derived from perturbation theory for the dielectric response (r²SCAN) predicts that TlI3 (C2/m, No. 12) has a birefringence within the layers of 2.260.

derived from perturbation theory for the dielectric response (r²SCAN) predicts that CaI3SCN (P21/m, No. 11) has a birefringence within the layers of 0.381.

derived from perturbation theory for the dielectric response (r²SCAN) gives GaTeI (Pnnm, No. 58) a birefringence within the layers of 0.055.

derived from perturbation theory for the dielectric response (r²SCAN) predicts that CuC4N3 (P21, No. 4) has a birefringence within the layers of 0.797.

derived from perturbation theory for the dielectric response (r²SCAN) predicts that SnO (Pca21, No. 29) has a birefringence within the layers of 0.016.

derived from perturbation theory for the dielectric response (r²SCAN) predicts that SiOSe (Cmc21) has a birefringence within the layers of 0.514.

derived from perturbation theory for the dielectric response (r²SCAN) predicts that NbLiI2Cl6 (P2/m, No. 10) has a birefringence within the layers of 0.091.

derived from perturbation theory for the dielectric response (r²SCAN) gives Cd2Cl3 (C2/m) a birefringence within the layers of 0.078.

derived from perturbation theory for the dielectric response (r²SCAN) gives Hg2SCN (P-1, No. 2) a birefringence within the layers of 1.655.

derived from perturbation theory for the dielectric response (r²SCAN) predicts that PbO (Pnma, No. 62) has a birefringence within the layers of 0.068.

derived from perturbation theory for the dielectric response (r²SCAN) predicts that Hf2PtN2Br4 (C2/m, No. 12) has a birefringence within the layers of 0.380.

derived from perturbation theory for the dielectric response (r²SCAN) gives NbOI2 (C2, No. 5) a birefringence within the layers of 0.408.

derived from perturbation theory for the dielectric response (r²SCAN) predicts that NbSe2I2 (P-1, No. 2) has a birefringence within the layers of 0.081.

derived from perturbation theory for the dielectric response (r²SCAN) gives LiO2 (C2/m) a birefringence within the layers of 0.412.

derived from perturbation theory for the dielectric response (r²SCAN) predicts that LiClO2 (C2/m) has a birefringence within the layers of 0.285.

derived from perturbation theory for the dielectric response (r²SCAN) predicts that P2SeS2 (C2, No. 5) has a birefringence within the layers of 0.310.

derived from perturbation theory for the dielectric response (r²SCAN) gives HgSCN (C2/m, No. 12) a birefringence within the layers of 0.874.

derived from perturbation theory for the dielectric response (r²SCAN) gives TlI2 (P-1, No. 2) a birefringence within the layers of 1.765.

derived from perturbation theory for the dielectric response (r²SCAN) predicts that SiAsCl (Pmn21, No. 31) has a birefringence within the layers of 0.208.

derived from perturbation theory for the dielectric response (r²SCAN) gives ScSeI (Pmmn, No. 59) a birefringence within the layers of 0.029.

derived from perturbation theory for the dielectric response (r²SCAN) gives HgBrF (Pmmn, No. 59) a birefringence within the layers of 0.504.

derived from perturbation theory for the dielectric response (r²SCAN) predicts that HfNI (Cmcm) has a birefringence within the layers of 0.291.

derived from perturbation theory for the dielectric response (r²SCAN) predicts that YSeCl (P21/m) has a birefringence within the layers of 0.141.

derived from perturbation theory for the dielectric response (r²SCAN) predicts that ordered Zr0.5Ti0.5S3 (Pm, No. 6) has a birefringence within the layers of 0.312.

derived from perturbation theory for the dielectric response (r²SCAN) gives BiC2O3 (C2/m) a birefringence within the layers of 0.010.